A surface O atom (bonded to Si, and to Zr of the adsorbate; 0.4 Å below the adsorbate-free surface's top heavy atom) beside the adsorbed product of the step O-Zr(NMe2)3* + O → O-Zr(NMe2)2(NMeCH2)* + OH (earlier: Zr(NMe2)4 binds at O-H and loses NMe2 as HNMe2) on low-cristobalite SiO₂ (101) facet terminated by single silanols at 4.9/nm² (θ = 0.61 nm⁻²) was studied in r2SCAN ΔSCF on r2SCAN+rVV10 geometries (remark: its lab check passed, but had no case like this; the product may have lower forms), where its O 1s BE (vs. E_vac of the adsorbate-free surface, one-point calibration to experiment) equals 536.16 eV, its XPS chemical shift of O 1s from the substrate component equals -1.81 eV, its initial-state term of ΔE_B(O 1s) relative to the substrate line equals -1.05 eV and its final-state relaxation term in BE(O 1s) − BE(substrate O 1s) equals -0.76 eV.

Within PBEsol ΔSCF on r2SCAN+rVV10 geometries, a surface O atom (bonded to 2 Hf, and to Zr of the adsorbate; 0.1 Å above the adsorbate-free surface's top heavy atom) beside intact adsorbed ZrCl4 on bare monoclinic HfO2(001) (coverage 0.95 per nm²) (remark: its lab check passed, but had no case like this; the surface is metastable, as it has a lower form; partly dissociated, with a bond stretched by over 18%; a bond of the surface opens) is found to have an O 1s BE (vs. E_vac of the adsorbate-free surface, one-point calibration to experiment) of 535.70 eV and a XPS chemical shift of O 1s from the substrate component of -0.48 eV.

A surface O atom (bonded to 2 Zn, and to Al of the adsorbate; 1.6 Å below the adsorbate-free surface's top heavy atom) beside reacted AlCl3 (split into AlCl2 (on F and O) and Cl (on Zn)) on fluorinated ZnO(101̄0) (wurtzite) with F at 11.9 per nm² (θ = 0.75 nm⁻²) was studied in HSE06 ΔSCF on r2SCAN+rVV10 geometries (remark: its lab check passed, but had no case like this; the surface is metastable, as it has a lower form; other products may be lower), where its O 1s BE (vs. E_vac of the adsorbate-free surface, one-point calibration to experiment) equals 537.67 eV and its XPS chemical shift of O 1s from the substrate component equals 0.43 eV.

A surface O atom (bonded to H and 2 Al, and to Zr of the adsorbate; donating an H bond to O; 1.2 Å below the adsorbate-free surface's top heavy atom) beside intact adsorbed Zr(NEtMe)4 on amorphous Al2O3 with 7.2 OH per nm² (coverage 0.45 per nm²) was studied in PBEsol ΔSCF on r2SCAN+rVV10 geometries (remark: its lab check passed, but had no case like this; one small patch, and a learned potential made the glass; the surface is metastable, as it has a lower form; at best metastable, as a reacted form is lower; a bond of the surface opens), where its O 1s BE (vs. E_vac of the adsorbate-free surface, one-point calibration to experiment) equals 537.17 eV and its XPS chemical shift of O 1s from the substrate component equals 1.13 eV.

A surface O atom (bonded to Zr, and to B of the adsorbate; accepting an H bond from O; 0.3 Å above the adsorbate-free surface's top heavy atom) beside the adsorbed product of the step O-H* + BCl3 → O-BCl2* + HCl on hydroxylated monoclinic ZrO2(-111), with 4.5 bridging OH per nm² (coverage 0.75 per nm²) was studied in HSE06 ΔSCF on r2SCAN+rVV10 geometries (remark: its lab check passed, but had no case like this; the product may have lower forms), where its O 1s BE (vs. E_vac of the adsorbate-free surface, one-point calibration to experiment) equals 534.84 eV and its XPS chemical shift of O 1s from the substrate component equals 0.20 eV.

A surface O atom (bonded to 5 La; 3.3 Å below the adsorbate-free surface's top heavy atom) beside the adsorbed product of the step O-AlCl2* + H2O → O-AlCl(OH)* + HCl (earlier: AlCl3 monomer binds at O-H and loses Cl as HCl) on hydroxylated hexagonal La2O3(0001), with 10.0 OH per nm² (coverage 0.83 per nm²) was studied in HSE06 ΔSCF on r2SCAN+rVV10 geometries (remark: its lab check passed, but had no case like this; one of several forms of this termination; the surface is metastable, as it has a lower form; the product may have lower forms; a little less sure, as it converged slowly), where its O 1s BE (vs. E_vac of the adsorbate-free surface, one-point calibration to experiment) equals 531.52 eV.